First-principles data

[DFT (r2SCAN)] Ho3Pt4Al7 intermetallic [No. 12]: D_calc = 9.65 g/cc, decomposition energy (negative if stable) = 30 meV/atom, density of states at the Fermi level = 0.43 per eV per atom
[DFT (r2SCAN)] Al2MgN4Si [No. 31]: D_calc = 3.21 g/cc, decomposition energy (negative if stable) = 4 meV/atom, cohesive energy (E_coh) = 5.59 eV/atom
[DFT (r2SCAN)] Ba3NiIr2O9 [P63/mmc]: D_calc = 8.16 g/cc, decomposition energy (negative if stable) = 16 meV/atom, cohesive energy (E_coh) = 5.25 eV/atom, density of states at the Fermi level = 0.48 per eV per atom
[DFT (r2SCAN)] defect chalcopyrite Ga2Te4Zn: D_calc = 5.50 g/cc, decomposition energy (negative if stable) = -16 meV/atom [measured: density 5.67 g/cm³ (defect chalcopyrite, structure type marked uncertain)]
[DFT (r2SCAN)] B2GaO6Sc [No. 148]: D_calc = 4.16 g/cc, decomposition energy (negative if stable) = 0 meV/atom, cohesive energy (E_coh) = 6.44 eV/atom
[DFT (r2SCAN)] NbVW2 intermetallic [No. 71]: D_calc = 13.54 g/cc, decomposition energy (negative if stable) = 46 meV/atom, cohesive energy (E_coh) = 6.79 eV/atom, density of states at the Fermi level = 0.79 per eV per atom
[DFT (r2SCAN)] NaFe4As12 [Im-3]: D_calc = 6.58 g/cc, decomposition energy (negative if stable) = 14 meV/atom, cohesive energy (E_coh) = 3.34 eV/atom, density of states at the Fermi level = 0.39 per eV per atom
[DFT (r2SCAN)] indium titanium nitride In2Ti5N3 [No. 166]: D_calc = 6.37 g/cc, decomposition energy (negative if stable) = 12 meV/atom, cohesive energy (E_coh) = 5.60 eV/atom, density of states at the Fermi level = 0.59 per eV per atom
[DFT (r2SCAN)] ScMg2Zn intermetallic [No. 139]: D_calc = 3.27 g/cc, decomposition energy (negative if stable) = 12 meV/atom, cohesive energy (E_coh) = 2.42 eV/atom, density of states at the Fermi level = 0.40 per eV per atom
[DFT (r2SCAN)] NbSn intermetallic [No. 194]: D_calc = 7.61 g/cc, decomposition energy (negative if stable) = 415 meV/atom, cohesive energy (E_coh) = 4.60 eV/atom, density of states at the Fermi level = 0.72 per eV per atom
[DFT (r2SCAN)] niobium nickel silicide Nb3NiSi3 [No. 12]: D_calc = 6.89 g/cc, decomposition energy (negative if stable) = 41 meV/atom, cohesive energy (E_coh) = 6.10 eV/atom, density of states at the Fermi level = 0.49 per eV per atom
[r²SCAN+U] F6Mn4O [No. 137]: D_calc = 4.39 g/cc, decomposition energy (negative if stable) = 4 meV/atom
[DFT (r2SCAN)] Mn3Ir5 [Cmmm]: D_calc = 16.97 g/cc, decomposition energy (negative if stable) = 36 meV/atom, cohesive energy (E_coh) = 5.97 eV/atom, density of states at the Fermi level = 0.77 per eV per atom
[DFT (r2SCAN)] Li3Ni2Al3 intermetallic [No. 189]: D_calc = 3.32 g/cc, decomposition energy (negative if stable) = 41 meV/atom, density of states at the Fermi level = 0.35 per eV per atom
[r²SCAN+rVV10] magnesium mercury cadmium selenide Mg2HgCdSe4 [No. 121]: D_calc = 5.16 g/cc, decomposition energy (negative if stable) = 23 meV/atom, cohesive energy (E_coh) = 3.01 eV/atom
[r²SCAN+U] CaLaMnO6Ta [No. 7]: D_calc = 6.60 g/cc
[DFT (r2SCAN)] titanium vanadium carbide Ti3VC4 [No. 65]: D_calc = 5.14 g/cc, decomposition energy (negative if stable) = 14 meV/atom, cohesive energy (E_coh) = 7.01 eV/atom, density of states at the Fermi level = 0.29 per eV per atom
[DFT (r2SCAN)] Tb4PtZn3 intermetallic [No. 123]: D_calc = 9.61 g/cc, decomposition energy (negative if stable) = 18 meV/atom, density of states at the Fermi level = 0.73 per eV per atom
[DFT (r2SCAN)] yttrium hafnium nitride YHf3N4 [No. 194]: D_calc = 11.57 g/cc, decomposition energy (negative if stable) = 39 meV/atom, cohesive energy (E_coh) = 7.25 eV/atom, density of states at the Fermi level = 0.28 per eV per atom
[r²SCAN+rVV10] corundum-type Mg4Nb2O9: D_calc = 4.43 g/cc, decomposition energy (negative if stable) = -14 meV/atom, cohesive energy (E_coh) = 6.14 eV/atom
[DFT (r2SCAN)] lithium scandium oxide LiSc2O3 [No. 65]: D_calc = 3.94 g/cc, decomposition energy (negative if stable) = 26 meV/atom, cohesive energy (E_coh) = 6.24 eV/atom, density of states at the Fermi level = 0.21 per eV per atom
[revTPSS] CoIn3 intermetallic [No. 136]: D_calc = 8.44 g/cc, density of states at the Fermi level = 0.23 per eV per atom
[DFT (r2SCAN)] BaMgTe2 [Pnma]: D_calc = 4.88 g/cc, decomposition energy (negative if stable) = 48 meV/atom, cohesive energy (E_coh) = 3.62 eV/atom
[r²SCAN+rVV10] calcium bismuth oxide Ca2Bi10O17 [No. 1]: D_calc = 8.38 g/cc, decomposition energy (negative if stable) = 38 meV/atom, cohesive energy (E_coh) = 4.29 eV/atom